1. amorphous GeS2, one H2 molecule, at one cell's lowest site, centred 3.26 Å from the nearest atom of the undisturbed glass, closest contact H to S 3.18 Å: r2SCAN on r2SCAN+rVV10 geometries (remark: not checked against measurements; a learned potential made the glass) ΔE_sol (free gas → dissolved state, negative if exothermic) -0.02 eV
2. orthorhombic antipolar HfO₂ (space group No. 61, Pbca) containing cobalt on 6.25% of its cation sites and charge-balancing oxygen vacancies on 3.12% of its O sites, zero external stress, random alloy modelled by one Hf₃₀Co₂O₆₂ SQS: r2SCAN+rVV10 (remark: not checked against measurements) energy relative to the polar orthorhombic Pca2_1 phase -16.9 meV per formula unit
3. CH₃/HfN(100), Hf/N-terminated surface, periodic surface cell of 1.03 square nanometres: rev-vdW-DF2 Φ(θ = 9.7 nm⁻²) 5.30 eV, adsorbate Bader charge, averaged over the adlayer, at 9.7 adsorbates/nm² -0.51 e, Φ(θ = 10.7 nm⁻²) 4.75 eV, adsorbate Bader charge, averaged over the adlayer, at 10.7 adsorbates/nm² -0.52 e
4. Ir on Pt's site beside a vacancy of Se in free-standing monolayer 1T-PtSe2: DFT-HSE06 (remark: such sites, shapes and spins missed their lab check) d_min(Ir–Se) in charge state -1 2.40 Å, Ir Bader charge, charge state -1 0.20 e
5. AlCl₃ on unpassivated Ge(111) (2×2) with adatoms and rest atoms, associative (non-dissociative) adsorption at 0.60 nm⁻²: ωB97M-V//r2SCAN+rVV10 (remark: the same calculation in r2SCAN+rVV10 missed its lab check) adsorption energy E_ads, with ½ E(Al₂Cl₆) as the adsorbate reference -1.10 eV
6. amorphous In-Ga-Zn oxide (In:Ga:Zn = 2:3:1), Ga atom (bonded to 5 O; 3.59 Å from the defect) at an O vacancy holding one H (charge -1; as H on metal; the missing O was bonded to 1 In and 2 Ga; nearest metals Ga at 1.6 Å, Ga at 2.2 Å, In at 2.5 Å, Ga at 2.7 Å and Ga at 3.5 Å): DFT-r2SCAN (remark: such values missed their lab check; a learned potential made the glass; it may ionize in a larger cell; metals trap two of the electrons, and in HSE06 such forms are almost never as stable as charge +1) ⁷¹Ga quadrupole coupling constant (C_Q) -20.8 MHz, asymmetry parameter η of the electric field gradient tensor 0.59
7. Si2H6 adsorbed on Ru(0001) precovered with 2.5 acac per nm², 1.59 nm² cell, acac: acetylacetonate: rev-vdW-DF2 (remark: this method missed its lab check on clean surfaces; an adsorbate has partly split; an adsorbed state may be short-lived; it may split as it lands) E_ads (negative if bound) -4.11 eV
8. Cu(acac)2 adsorbed on Al-terminated θ-CuAl2(001) precovered with 1.6 CH3CH(CH2)CH3 per nm², 1.83 nm² cell, acac: acetylacetonate: optB88-vdW//rev-vdW-DF2 (remark: the same calculation in rev-vdW-DF2 missed its lab check on clean surfaces; a bond is so stretched that an adsorbate may be little more than its pieces; the layer rearranges into a lower form than its reference; a pose with a barely broken bond is lower; an adsorbed state may be short-lived; it may split as it lands) E_ads (negative if bound) -4.75 eV
9. ligand-exchange equilibrium [NbO(OH)₃(H₂O)₂] + H₂O₂ ⇌ [NbO(O₂)(OH)(H₂O)₃] + H₂O in water, ligand, in any protonation state: peroxide: r2SCAN-D4/SMD//B3LYP-D4 with 12 explicit outer waters (remark: not checked against measurements, and ωB97M-V/SMD's mean absolute error on binding constants is 1.8 log units) logarithm of the equilibrium constant (log_10 K) at 25 °C 8.4
10. non-crystalline In₂O₃, O atom (bonded to 4 In; 2.73 Å from the defect) at interstitial H (charge +1; as a hydroxyl; nearest metals In at 2.5 Å, In at 2.5 Å, In at 2.7 Å, In at 2.8 Å and In at 2.9 Å): DFT-r2SCAN (remark: not checked against measurements; a learned potential made the glass; without the cell's charged background, about 0.2 eV higher per unit of positive charge; with the core hole its sign may differ) initial-state chemical shift of the O 1s binding energy from its mean in the defect-free film 0.21 eV, initial-state contribution to the O 1s binding energy shift, referenced to the same atom with no defect present 0.18 eV
11. Si(111), with one H on each top Si atom, band of the antisymmetric C-H stretch of CH3 bonded to C (6 modes per cell) at the reacting site after the step Si-H* + Hf(NEtMe)4 → Si-Hf(NEtMe)3* + HNEtMe, 1.2 nm² cell: r2SCAN+rVV10 (remark: the product may have lower forms) ν̃_harm of the band's lowest-wavenumber component 3085 1/cm, highest harmonic normal-mode frequency within the band 3096 1/cm, harmonic IR band position for out-of-plane polarization 3087 1/cm, harmonic IR band position for light polarized parallel to the surface 3092 1/cm
12. a-SiO₂ with a surface OH coverage of 4.1 per nm², reaction O-[C3H9Si]* + Ta(NMe2)5 → O-Ta(NMe2)4* + [C3H9Si]NMe2 (Ta(NMe2)5 = pentakis(dimethylamido)tantalum) at a full inhibitor layer of (dimethylamino)trimethylsilane (bound by SiMe3(NMe2) + H* → SiC3H9* + C2H7N; 2.8 per nm²), in-plane cell area 1.45 nm², pressure of the gas 10 Pa: transition-state theory on optB88-vdW//r2SCAN+rVV10 (remark: not checked against measurements; from a constrained structure, not a true saddle; one patch of a glass that a learned potential made; the slab has a lower form; with estimated vibrations) log10 of the rate constant from the adsorbed state in s⁻¹ at 250 °C -21.2
13. O vacancy near the interfaces of HfO₂ over SiO₂ on Si(001), 2.1 Å into the amorphous SiO2 from interface 2, the first interface of SiO2 with HfO2, at a site bonded to 2 Si: DFT-r2SCAN (remark: one site in one model; one charge is only metastable; includes a wider rearrangement of the stack; the same calculation in HSE06 missed its lab check) trap energy E_T − E_V for the +2/0 transition, referenced to the Si valence band -0.49 eV
14. dissociation of adsorbed TiBr₄ into TiBr₃* and Br* on Si-terminated C54 TiSi₂(111): r2SCAN+rVV10//rev-vdW-DF2 (remark: the same calculation in rev-vdW-DF2 missed its lab check) activation energy from the adsorbed reactant 0.26 eV, transition-state level on the energy profile, with the gas-phase reactant as zero -0.71 eV
15. a-InGaZnO₄ (low density, 5.24 g/cc), O atom (of a hydroxyl; neighbours Ga at 1.88 Å (which has 4 O), In at 2.15 Å (5 O); H at 0.966 Å; 0.97 Å from the defect) at interstitial H (charge +1; as a hydroxyl; nearest metals Ga at 2.4 Å, In at 2.6 Å, Zn at 3.2 Å, Zn at 3.4 Å and Ga at 3.8 Å): LAK on r2SCAN geometries (remark: such values missed their lab check; a learned potential made the glass; the structure isn't a minimum in HSE06; the sign means little, as η is near 1) ¹⁷O QCC (C_Q) -7.32 MHz, asymmetry parameter η of the electric field gradient tensor 0.97
16. F diffusion along the Σ5 (210)[001] symmetric tilt grain boundary in fcc Al: DFT-r2SCAN (remark: this method missed its lab check) migration energy of the substitutional fluorine–aluminum vacancy complex along [001] 0.70 eV, migration energy of the substitutional fluorine–aluminum vacancy complex along [1-20] 0.70 eV, E_m of interstitial F along [001] 0.23 eV, E_m of interstitial F along [1-20] 0.38 eV
17. surface-bound CH₃CH(CH₃)CH₃ on aluminum-terminated Al₃Ta(110): rev-vdW-DF2 (remark: this method missed its lab check on binding energies) harmonic free energy of adsorption at 10 Pa and 200 °C 0.74 eV, harmonic free energy of adsorption at 10 Pa and 300 °C 0.95 eV, harmonic free energy of adsorption at 10 Pa and 400 °C 1.17 eV
18. gas-phase reaction Os(CO)5 → Os(CO)4 + CO: a collision-limit estimate on ωB97M(2)//PBE0-D3(BJ) (remark: not checked against measurements) log10 of the upper-bound first-order rate constant (s⁻¹) in the high-pressure limit at 200 °C -1.5, log10 of the upper-bound first-order rate constant (s⁻¹) in the high-pressure limit at 300 °C 1.9, log10 of the upper-bound first-order rate constant (s⁻¹) in the high-pressure limit at 400 °C 4.3
19. CH₃NH* -> CH₂NH* + H* on IrSi(011) with Si termination, in the b < a < c setting: r2SCAN+rVV10//rev-vdW-DF2 (remark: the same calculation in rev-vdW-DF2 missed its lab check) activation energy from the adsorbed reactant 0.80 eV
20. step HF* + O* → OH* + F* on the (111) facet of Rh: harmonic transition-state theory on r2SCAN+rVV10//rev-vdW-DF2 (remark: the same calculation in rev-vdW-DF2 missed its lab check on barriers; the slab's lower magnetic state isn't used) base-10 logarithm of the per-site reverse rate constant in s⁻¹ at 300 °C and unit coverages 12.1
21. dissociation of adsorbed RuO(OH) into adsorbed RuO and adsorbed OH on the Ru/Si-terminated (110) surface of CsCl-type RuSi: harmonic transition-state theory on RPBE//rev-vdW-DF2 log10(k_f/s⁻¹) at 200 °C 4.9, log10(k_f/s⁻¹) at 300 °C 6.3, log10(k_f/s⁻¹) at 400 °C 7.3, base-10 logarithm of the per-site reverse rate constant in s⁻¹ at 300 °C and unit coverages 4.7
22. 6-cation-layer free-standing (100) slab of C2/m θ-Al₂O₃, indexed on a 11.8 × 2.9 × 5.6 Å cell, 2×1 cell, with 2 × (O replaced by NH) on each face per 33 Å² cell: LDA on r2SCAN+rVV10 geometries (remark: not checked against measurements; sensitive to the arrangement of H) absolute value of the vacuum-level discontinuity across the film 0.00 eV
23. interstitial molecular N₂ in amorphous indium zinc oxide (In:Zn = 5:1), at a void-edge site hosting molecular N₂ at q = 0, neither N coordinated to a metal, E_F = E_C, N₂ gas reference: DD-PBE0 (remark: a learned potential made the glass; not checked against measurements; without dispersion; one site in one model) E_f (q = 0) 0.76 eV
24. perovskite polymorph of SrHfO₃, Pnma (No. 62), zero-stress lattice, pseudocubic setting a ≤ b ≤ c, mechanically clamped single domain at 0 K: DFT (LDA) (remark: not checked against measurements) relative permittivity ε_r in the a direction from the D–E chord between ±1 MV/cm 29.2, field-induced polarization along a at 1 MV/cm 2.50 μC cm⁻², stored energy density at 1 MV/cm along a 1.25 J/cm³